amorphous InGaZnO4 (cooled at 3 K/ps), O atom (bonded to 1 In, 1 Ga and 1 Zn; 2.89 Å from the defect) at interstitial H (charge +1; as a hydroxyl; nearest metals Zn at 2.4 Å, Zn at 2.4 Å, In at 2.5 Å, Ga at 2.6 Å and Ga at 2.9 Å) by r2SCAN meta-GGA (remark: not checked against measurements; a learned potential made the glass; includes a lasting rearrangement of the glass; without the cell's charged background, about 0.2 eV higher per unit of positive charge; with the core hole its sign may differ) => initial-state ΔBE(O 1s) vs. the O mean in the defect-free film -0.38 eV, defect-induced initial-state shift in the O 1s binding energy of the same atom -0.01 eV